According to HSE, the Ta_Hf–v_O pair in HZO (Pc, no. 7) (polar orthorhombic phase, Hf and Zr in alternate (001) planes, charge 0, spin 1/2, on the O site with 2 Hf and 2 Zr at a mean 2.19 Å, about C1 symmetry, nucleus: O with 2 Hf at 2.03 to 2.13 Å and 1 Zr at 2.16 Å, 3.5 Å from the atom with the most spin) has a spin-up minus spin-down p occupation in the atom's PAW sphere of 0.006 electrons.
According to HSE, the C_O–La_Hf pair in monoclinic hafnia (charge +2, spin 1/2, on the O site with 3 Hf at a mean 2.08 Å, about C1 symmetry, nucleus: O with 4 Hf at 2.10 to 2.23 Å, 2.65 Å from the atom with the most spin) has a spin-up minus spin-down p occupation in the atom's PAW sphere of 0.012 electrons.
At the HSE level, the Ge_Al–v_Al pair in aluminum nitride (charge +1, spin 3/2, about Cs symmetry, nucleus: N with 1 Ge at 1.81 Å and 2 Al at 1.85 Å, 3.41 Å from the atom with the most spin) shows a spin-up minus spin-down p occupation in the atom's PAW sphere of 0.109 electrons.
According to HSE, Zr-site vanadium in monoclinic zirconium dioxide (P2₁/c, no. 14) (charge -2, spin 3/2, about C1 symmetry, nucleus: O with 2 Zr at 2.00 to 2.03 Å and 1 V at 2.09 Å, 2.09 Å from the atom with the most spin) has a spin-up minus spin-down p occupation in the atom's PAW sphere of -0.001 electrons.